Calculations on the lead cadmium selenide PbCdSe2 (Pmc2_1, orthorhombic) with r²SCAN yield an electron effective mass of 0.47 m_0.
Experiment gives unstrained Mn3Ge (D0_22, I4/mmm) a saturation moment per atom of 0.23 μB (298 K, composition Mn3.4Ge). With HSEsol, we obtain for Cu3Au-type Mn3Ge (biaxially strained by +2% in the (001) plane, cell otherwise fixed) a net magnetization of 3.20 μB/atom.
With HSE, we obtain for CrB-type TaB (+1.5% [100]/[010] shear strain) a min. optical phonon freq. at Γ (imag. as negative) of 165.4 cm^-1.
With r²SCAN, we obtain for the scandium zinc gallium germanide ScZnGaGe (Pmmm, orthorhombic) an enthalpy of formation of -0.45 eV atom⁻¹.
With HSE, we obtain for the Mg-Y-Lu-In compound Mg2Y2LuIn (P-3m1, trigonal) (+0.75% equibiaxial strain in (0001)) (remark: without LO-TO splitting) a highest-frequency Γ mode without LO–TO splitting of 241 cm^-1.
With GGA-PBEsol, we obtain for Ru2Co2Ni (P2/m) (-2% biaxial strain in the (001) plane) a volume of 11.5 A^3/atom.
Calculations on MgZn3Ge2O8 (Cm, monoclinic) with r²SCAN yield a ρ of 6.119 g/cc, an average distance from each atom to its closest neighbor of 1.931 Å, a lattice parameter a of 9.664 Å, a length of lattice vector b of 2.861 Å, a lattice constant c of 9.692 Å and a conventional unit cell angle β of 90.24 degrees.
When unstrained In2O3 (cubic, Ia-3) is measured, the band gap is 2.8 eV. With PBE0-1/3, we obtain for Rh2O3(II)-type In2O3 (+3% equibiaxial strain in (010)) a theoretical direct gap E_g,dir of 3.874 eV, a strain energy of 20.37 meV/atom and an average in-plane stress (tensile positive) of 8.597 GPa.